DFT results

the gas-phase dissociation Zr(NEt2)4 → Zr(NEt2)3 + NEt2 by B2GP-PLYP-D3(BJ)//ωB97X-D3(BJ) (remark: not checked against measurements) → bond cleavage energy at 0 K 3.92 eV
a-InGaZnO4 cooled at a rate of 3 × 10¹² K/s, O atom (bonded to 1 In and 2 Ga; 3.63 Å from the defect) at interstitial H (charge -1; as H on metal; nearest metals Zn at 1.6 Å, Zn at 1.8 Å, Ga at 2.8 Å, Ga at 3.0 Å and In at 3.1 Å) by HSE06 on r²SCAN geometries (remark: such values missed their lab check; a learned potential made the glass; usually not the lowest form at this charge) → oxygen-17 quadrupolar coupling C_Q 5.62 MHz
gas-phase dissociation Si(OEt) → Si + OEt by B2GP-PLYP-D3(BJ)//ωB97X-D3(BJ) (remark: not checked against measurements; a structure keeps a stray imaginary mode) → bond cleavage energy at 0 K 4.55 eV
unsupported 6-cation-layer HfO2 (001) slab cleaved from the tetragonal P42/nmc phase, indexed in a 3.6 × 3.6 × 5.2 Å basis, double-sided NH3 adsorption, 1 per side per 25 Å² cell by HSE06 on r²SCAN+rVV10 geometries (remark: not checked against measurements; the film left that phase as it relaxed, and what it became depends on the search) → slab energy in excess of the bulk crystal and free NH3 at 0 K, divided by the total area of both surfaces 0.418 J m⁻², total energy referenced to the bulk monoclinic (P21/c) crystal and isolated NH3 molecules at T = 0 K 265.3 meV per cation, average adsorption energy E_ads per NH3 molecule, referenced to the clean slab (negative if favourable) -1.445 eV
a polycrystalline fcc Ag interconnect line with a 1 nm nonconducting liner, trench twice as deep as wide, 295 K, diffuse walls, no grain boundaries by PBEsol + a Boltzmann-Landauer line model (remark: not checked against measurements; some of the line model's inputs missed their lab checks) → interconnect line resistance per unit length, trench width 12 nm 320 Ω/μm
aqueous oxidation of the Si-Si bond of SiH(GeH3)2-SiH3 (a cluster model of SiGe) by HO2⁻, 3 additional explicit water molecules, 1 M etchant, stepwise oxidation by B3LYP-D4/C-PCM (remark: this method missed its lab check) → Gibbs free energy at 25 °C of the upper point relative to the lower point (points taken from the ωB97M-V barrier) 61.3 kJ mol⁻¹
amorphous oxide with a metal composition of In:Ga:Zn = 2:1:3, In atom (bonded to 5 O; 3.75 Å from the defect) at an O vacancy holding one H (charge -1; as H on metal; the missing O was bonded to 1 In, 2 Ga and 1 Zn; nearest metals Ga at 1.3 Å, In at 1.7 Å, Zn at 2.7 Å, Ga at 3.1 Å and Zn at 3.3 Å) by r²SCAN (remark: not checked against measurements; a learned potential made the glass; metals trap two of the electrons, and in HSE06 such forms are almost never as stable as charge +1; without the cell's charged background, about 0.2 eV higher per unit of positive charge; with the core hole its sign may differ) → initial-state In 1s core-level binding energy shift relative to the In average in the defect-free film -0.08 eV, change in the atom's initial-state In 1s binding energy on introducing the defect -0.39 eV
clean Si(100)-p(2×2) with buckled dimers, band of the antisymmetric Si-C stretch of CH3 bonded to Si (mixed with the rock of CH3 bonded to Si; one mode per cell) at the reacting site after the step SiMe3(NMe2) → SiMe3* + NMe2*, supercell cross-section 1.2 nm² by rev-vdW-DF2 (remark: not checked against measurements; the product may have lower forms) → per-cell infrared absorption intensity for light polarized normal to the surface 0.5 km/mol
amorphous oxide with a metal composition of In:Ga:Zn = 1:1:4, O atom (bonded to 1 Ga and 3 Zn at 1.86 to 2.36 Å), no defects, quench #4 by LAK on r²SCAN geometries (remark: such values missed their lab check; a learned potential made the glass) → oxygen-17 quadrupolar coupling C_Q 2.45 MHz
amorphous SiO2 surface with 4.1 OH groups per nm² after chemisorption of Mo(CO)6 as Mo(CO)5* with elimination of CO, reaction Mo(CO)5* + H2 → Mo(CO)5(H2) (which leaves the surface), supercell area 1.45 nm², p_gas = 10 Pa by transition-state theory on r²SCAN+rVV10 (remark: not checked against measurements; one patch of a glass that a learned potential made; the slab has a lower form) → log10 of the rate coefficient for desorption of the gaseous product in s⁻¹ at 250 °C 11.3, base-10 logarithm of the reactive sticking coefficient, 250 °C -5.0
N on O's site in amorphous In-Ga-Zn oxide (In:Ga:Zn = 4:2:3) by HSE06 (relaxed in HSE06) (remark: a learned potential made the glass; not checked against measurements, and a related check on crystals missed) → σ of ε(+1/-1) over sites 0.18 eV, σ of ε(+1/0) over sites 0.22 eV, σ of ε(0/-1) over sites 0.37 eV, intersite standard deviation of the height of the (+1/-1) level above the top of the valence band 0.20 eV, intersite standard deviation of the height of the (+1/0) level above the top of the valence band 0.23 eV, intersite standard deviation of the height of the (0/-1) level above the top of the valence band 0.38 eV
Al(C2H5)F2 adsorbed on NiAl(110) exposing both Al and Ni atoms by detailed balance with unit sticking on r²SCAN+rVV10//rev-vdW-DF2 (remark: the same calculation in rev-vdW-DF2 missed its lab check on binding energies) → log₁₀ of the desorption rate coefficient in s⁻¹ at 200 °C -4.0, log₁₀ of the desorption rate coefficient in s⁻¹ at 300 °C -0.2, log₁₀ of the desorption rate coefficient in s⁻¹ at 400 °C 2.4
a free-standing (011) film of 8 cation layers cut from polar orthorhombic (Pca21) ZrO2, polar axis c, at +3% biaxial strain, bare, faces named by its polarization as cut by r²SCAN+rVV10 (remark: not checked against measurements; the film left that phase as it relaxed, and what it became depends on the search) → avg. cation Bader charge, cation layer no. 7 from positive polar face 2.64 e, avg. cation Bader charge, cation layer no. 8 from positive polar face 2.62 e
Ga/Cl co-substituted anatase TiO2 with 1 Ga on the Ti sublattice and 1 Cl on the O sublattice per 16 f.u., most stable ordering identified (P1), optimized at zero stress, undistorted anatase axes labeled so that a ≤ b, single-domain state at 0 K and fixed strain by DFT-LDA (remark: the same calculation in r2SCAN+rVV10 missed its lab check; the cell is polar, so this may be a frozen ferroelectric's response) → effective k value along b over ±1 MV/cm 54.8, b-axis induced polarization at E = 1 MV/cm (stiffer bias polarity) 4.51 μC/cm2, charged energy density for a b-axis field of 1 MV/cm with the dielectrically stiffer polarity 2.23 J/cm³, electric-field-induced polarisation under 1 MV/cm in the more polarisable sense of the b axis 5.01 μC/cm2, stored energy density at 1 MV/cm along the b axis for the softer field polarity 2.59 J/cm³
zirconium (Zr) in P63/mmc, no. 194, edge dislocation of the (0001)⟨11-20⟩ slip system, b = 1/3⟨11-20⟩, line direction ⟨1-100⟩, slip plane (0001), dislocation dipole array with core separation 27 Å by r²SCAN on PBEsol geometries (remark: not checked against measurements) → E_core + Eel per unit length of dislocation 0.759 eV/Å
Al-substituted Si3Ge (P-4m2, 2.08% of Si atoms replaced, dopant density 7.5×10²⁰ cm⁻³), ordered alloy, periodic array of neutral dopants, site beside 2 Si and 2 Ge, at the undoped r2SCAN lattice, site symmetry mm2, no spin-orbit coupling by LAK on r²SCAN geometries (remark: the same calculation in HSE06 missed its lab check; another form is close in energy, and other methods may prefer it) → calculated change in the gap between the host-like VBM and CBM on doping -0.056 eV
amorphous oxide with a metal composition of In:Ga:Zn = 4:1:1, In atom (bonded to 6 O; 3.81 Å from the defect) at an O vacancy (charge 0; the missing O was bonded to 2 In, 1 Ga and 1 Zn; nearest metals Ga at 1.3 Å, In at 2.0 Å, In at 2.4 Å, Zn at 2.5 Å and In at 3.5 Å) by r²SCAN (remark: such values missed their lab check, which had only other elements; a learned potential made the glass) → ¹¹⁵In nuclear quadrupole coupling constant (C_Q) 250 MHz, quadrupolar asymmetry 0.86
the gas-phase dissociation (SiMeCl2)2 → CH3SiClSiCl2CH3 + Cl, parent molecule: 1,1,2,2-tetrachloro-1,2-dimethyldisilane by ωB97M-V//ωB97X-D3(BJ) (remark: not checked against measurements) → bond cleavage energy at 0 K 4.79 eV
the reaction SiHF* → SiH* + F* on Ir(111) by optB88-vdW//rev-vdW-DF2 (remark: the same calculation in rev-vdW-DF2 missed its lab check) → reaction barrier measured from the adsorbed reactant 1.18 eV
wurtzite AlN in P63mc, interstitial H next to interstitial N, in its lowest form at each charge by DD-r²SCAN (remark: not checked against measurements) → P_min (q = -2, EF at VBM), lowest principal value of the elastic dipole tensor Pij (P > 0 for expansion) 4.7 eV, middle of the three eigenvalues of the elastic dipole P, charge state q = -2, Fermi level pinned at the VBM, P > 0 for expansion 25.9 eV, largest elastic dipole eigenvalue at charge -2, Fermi energy at the valence-band maximum (positive if the lattice expands) 26.0 eV
Cu(100) with 3.9 Cl/nm² on the terrace, etch step *CuCl + *Cl → CuCl2(g) (the Cu is an adatom, and takes Cl from the terrace), 1.01 nm^2 surface supercell by RPBE//r²SCAN+rVV10 (remark: not checked against measurements) → reaction energy excluding product desorption -0.28 eV
hafnium silicate (HfSiO4) in I41/amd, no. 141, vacancy–P complex (VHf–PSi), charge -1, C1 symmetry, local vibrational mode: the 2nd highest of 2 found about its light atoms, in a phonon gap by r²SCAN (remark: its lab check passed, but had no case like this; further local modes may be missing; may lie within the host's longitudinal optical band) → harmonic vibrational frequency 716 cm-1, harmonic LVM frequency with the defect's ¹⁶O replaced by ¹⁸O 702 cm-1
Cu at the coincidence interface between Ru(0001) and β-Si3N4(0001), solute on an Ru site, 0.9 Å from the interface, 1.58 nm²/solute, 25:3 matched surface cells, rotated 30°, Si3N4 strained by 2.6%/2.6% by r²SCAN (remark: not checked against measurements; an idealized interface, with no sites tried inside the Si3N4) → energy change on moving the solute from a substitutional site in bulk Ru to the segregation site -0.54 eV
unsupported (100) nanosheet of 6 cation layers taken from cubic rock-salt ZnO (Fm-3m), nothing adsorbed on either face by r²SCAN+rVV10 (remark: not checked against measurements) → surface stress σs parallel to the 3.01 Å side of the cell (+ tensile, − compressive) 4.21 N/m, surface stress τ transverse to the 3.01 Å unit-cell edge (τ > 0 tensile) 4.18 N/m, magnitude of the surface shear stress along the 3.01 Å cell edge 0.00 N/m